FeCo6Al5 (space group Cmmm) was studied in r²SCAN (remark: without LO-TO splitting), where its top zone-centre optical mode equals 418 cm^-1.

Sc3RhC4 (space group Immm) was studied in r²SCAN (remark: has imaginary modes; without LO-TO splitting), where its top zone-centre optical mode equals 1111 cm^-1.

Ho3CuGeS7 (space group P63) was studied in r²SCAN (remark: without LO-TO splitting), where its top zone-centre optical mode equals 425 cm^-1.

Ag2WSe4 (space group I-42m) was studied in r2SCAN+rVV10 (remark: without LO-TO splitting), where its top zone-centre optical mode equals 288 cm^-1.

Pb5Zr3Ti2O15 (space group Cmm2) was studied in r²SCAN (remark: has imaginary modes; without LO-TO splitting), where its top zone-centre optical mode equals 779 cm^-1.

Tl3BSe3 (space group P21/m) was studied in r2SCAN+rVV10 (remark: without LO-TO splitting), where its top zone-centre optical mode equals 725 cm^-1.

SrAgBiSe3 (space group P21/m) was studied in r2SCAN+rVV10 (remark: without LO-TO splitting), where its top zone-centre optical mode equals 166 cm^-1.

Within r2SCAN+rVV10, CH3KN2O (space group Pbca) (remark: without LO-TO splitting) is found to have a top zone-centre optical mode of 3479 cm^-1.

Gd7YO12 (space group I212121) was studied in r²SCAN (remark: without LO-TO splitting), where its top zone-centre optical mode equals 571 cm^-1.

wurtzite manganese monoselenide was studied in r²SCAN (remark: without LO-TO splitting), where its top zone-centre optical mode equals 214 cm^-1.

Within r2SCAN+U, RbVOF3 (space group Pbam) (remark: without LO-TO splitting) is found to have a top zone-centre optical mode of 1033 cm^-1.

Within r²SCAN, HgZn2O3 (space group Fdd2) (remark: without LO-TO splitting) is found to have a top zone-centre optical mode of 545 cm^-1.